PBE0-D3(BJ) gives the gas-phase reaction Ir(MeCp)(cod) → IrH(cod) + cyclo[C(CH2)CHCHCHCH] (cod: 1,5-cyclooctadiene) a TS imaginary mode frequency (absolute value) of 1685 cm^-1, a d_TS(C-H), breaking bond of 1.752 Å, a d_TS(Ir-C), breaking bond of 2.192 Å and a r(Ir···H) of the newly forming bond in the transition structure of 1.746 Å.

PBE0-D3(BJ) predicts that the gas-phase reaction In(NEtMe) → InH + MeN=CHMe has a transition-state imaginary wavenumber (magnitude) of 533 cm^-1, a d_TS(C-H), breaking bond of 1.852 Å, a d_TS(In-N), breaking bond of 2.438 Å and a R_TS(In-H) for bond formation of 1.950 Å.

ωB97M-V gives the gas-phase reaction ZrEt4 → ZrHEt3 + C2H4 a transition-state imaginary wavenumber (magnitude) of 111 cm^-1, a d_TS(C-H), breaking bond of 2.031 Å, a d_TS(Zr-C), breaking bond of 2.560 Å and a R_TS(Zr-H) for bond formation of 1.890 Å.

PBE0-D3(BJ) gives the gas-phase reaction ZnMe(OEt) → ZnMe(OH) + C2H4 a transition-state imaginary wavenumber (magnitude) of 1515 cm^-1, a d_TS(C-H), breaking bond of 1.568 Å, a d_TS(O-C), breaking bond of 1.672 Å and a R_TS(O-H) for bond formation of 1.133 Å.

PBE0-D3(BJ) predicts that the gas-phase reaction TaF5 + H2 → TaHF4 + HF has a transition-state imaginary wavenumber (magnitude) of 693 cm^-1, a TS H-H distance (bond cleaved) of 1.087 Å, a d_TS(Ta-F), breaking bond of 2.165 Å, a R_TS(F-H) for bond formation of 1.108 Å and a R_TS(Ta-H) for bond formation of 1.907 Å.

PBE0-D3(BJ) gives the gas-phase reaction Ga(NEtMe)3 + HF → GaF(NEtMe)2 + HNEtMe a transition-state imaginary wavenumber (magnitude) of 103 cm^-1, a d_TS(F-H), breaking bond of 1.036 Å, a d_TS(Ga-N), breaking bond of 1.904 Å, a R_TS(N-H) for bond formation of 1.436 Å and a R_TS(Ga-F) for bond formation of 2.578 Å.

PBE0-D3(BJ) predicts that the gas-phase reaction MoEt6 + H2O → MoEt5(OH) + C2H6 has a transition-state imaginary wavenumber (magnitude) of 1236 cm^-1, a d_TS(O-H), breaking bond of 1.208 Å, a d_TS(Mo-C), breaking bond of 2.514 Å, a R_TS(C-H) for bond formation of 1.413 Å and a R_TS(Mo-O) for bond formation of 2.232 Å.

PBE0-D3(BJ) gives the gas-phase reaction InCp + H2O → In(OH) + CpH a transition-state imaginary wavenumber (magnitude) of 883 cm^-1, a d_TS(O-H), breaking bond of 1.362 Å, a d_TS(In-C), breaking bond of 3.507 Å, a R_TS(C-H) for bond formation of 1.296 Å and a R_TS(In-O) for bond formation of 2.164 Å.

PBE0-D3(BJ) gives the gas-phase reaction GeH3(NEt2) → GeH3(NHEt) + C2H4 a transition-state imaginary wavenumber (magnitude) of 1012 cm^-1, a d_TS(C-H), breaking bond of 1.730 Å, a d_TS(N-C), breaking bond of 1.567 Å and a R_TS(N-H) for bond formation of 1.139 Å.

PBE0-D3(BJ) predicts that the gas-phase reaction Al(OEt)3 + H2O → Al(OH)(OEt)2 + EtOH has a transition-state imaginary wavenumber (magnitude) of 1008 cm^-1, a d_TS(O-H), breaking bond of 1.198 Å, a d_TS(Al-O), breaking bond of 1.827 Å, a R_TS(O-H) for bond formation of 1.247 Å and a R_TS(Al-O) for bond formation of 1.858 Å.

PBE0-D3(BJ) gives the gas-phase reaction GaMe2(NHiPr) → GaMe2(NH2) + propene a transition-state imaginary wavenumber (magnitude) of 1285 cm^-1, a d_TS(C-H), breaking bond of 1.663 Å, a d_TS(N-C), breaking bond of 1.557 Å and a R_TS(N-H) for bond formation of 1.171 Å.

PBE0-D3(BJ) gives the gas-phase reaction AsH2(NiPr2) → AsH3 + iPrN=CMe2 a transition-state imaginary wavenumber (magnitude) of 854 cm^-1, a d_TS(C-H), breaking bond of 1.281 Å, a d_TS(As-N), breaking bond of 2.512 Å and a R_TS(As-H) for bond formation of 1.845 Å.

PBE0-D3(BJ) predicts that the gas-phase reaction Cu(NEt2) → Cu(NHEt) + C2H4 has a transition-state imaginary wavenumber (magnitude) of 1903 cm^-1, a d_TS(C-H), breaking bond of 1.544 Å, a d_TS(N-C), breaking bond of 1.528 Å and a R_TS(N-H) for bond formation of 1.226 Å.

PBE0-D3(BJ) gives the gas-phase reaction PdCp(allyl) + NH3 → Pd(allyl)(NH2) + CpH a transition-state imaginary wavenumber (magnitude) of 531 cm^-1, a d_TS(N-H), breaking bond of 1.570 Å, a d_TS(Pd-C), breaking bond of 3.134 Å, a R_TS(C-H) for bond formation of 1.218 Å and a R_TS(Pd-N) for bond formation of 2.050 Å.

PBE0-D3(BJ) gives the gas-phase reaction Bi(NEt2)3 → BiH(NEt2)2 + EtN=CHMe a transition-state imaginary wavenumber (magnitude) of 831 cm^-1, a d_TS(C-H), breaking bond of 1.624 Å, a d_TS(Bi-N), breaking bond of 2.579 Å and a R_TS(Bi-H) for bond formation of 2.069 Å.

PBE0-D3(BJ) gives the gas-phase reaction Ge(NEt2)4 → GeH(NEt2)3 + EtN=CHMe a transition-state imaginary wavenumber (magnitude) of 721 cm^-1, a d_TS(C-H), breaking bond of 1.863 Å, a d_TS(Ge-N), breaking bond of 2.059 Å and a R_TS(Ge-H) for bond formation of 1.803 Å.